DFT results

gaseous AlC12H33OSi3 in the saturated vapor over solid Al2(C4H11OSi)2(CH2SiMe3)4 (C4H11OSi has SMILES C[Si](C)(C)C[O-], CH2SiMe3 has SMILES C[Si](C)(C)[CH2-]), molecular crystal, space group P-1, 2 formula units per primitive cell, hypothetical packing copied from the Ga analogue by PBE0-D4//rev-vdW-DF2 (remark: the same calculation in rev-vdW-DF2 missed its lab check on differences between like compounds; melting and decomposition are ignored; this method overstates metal-organics' vapor pressures, on average over tenfold) => vapor mole fraction y_i at P_sat = 1 Torr 3.9e-08
gaseous Ga2(C11H23NO3)2(Me)2 in the saturated vapor over solid Ga2(C11H23NO3)2(Me)2 (C11H23NO3 has SMILES COCCN(CC(C)(C)[O-])CC(C)(C)[O-]), hypothetical molecular crystal built by substitution in the Al analogue's structure, P-1, 1 f.u. in the primitive cell by r2SCAN-D4//rev-vdW-DF2 (remark: the same calculation in rev-vdW-DF2 missed its lab check on differences between like compounds; melting and decomposition are ignored; this method overstates metal-organics' vapor pressures, on average over tenfold) => vapor mole fraction y_i at P_sat = 1 Torr 0.90
gaseous BiF5 in the saturated vapor over solid BiF5, chain structure, space group I4/m, 1 formula unit per primitive cell by rev-vdW-DF2 (remark: this method missed its lab check on differences between like compounds; melting and decomposition are ignored; the crystal's bond lengths may be wrong, to judge by measurements; this functional's sublimation energies depend on the pseudopotentials) => vapor mole fraction y_i at P_sat = 1 Torr 0.013